First-principles data

Formula; Symmetry; Method; Density of states within about 0.2 eV of the Fermi level [states/eV per atom]; Mean Fermi velocity [10⁵ m/s]; Shear modulus (Hill average) [GPa]; Young's modulus (Hill average) [GPa]; Elastic constant C11 [GPa]; Elastic constant C12 [GPa]
hexagonal Ag1 Ga1 Pd1; P6̄m2, No. 187; DFT (PBEsol); 0.339; 8.921; 42.33; 115.1; 223.8; 144.8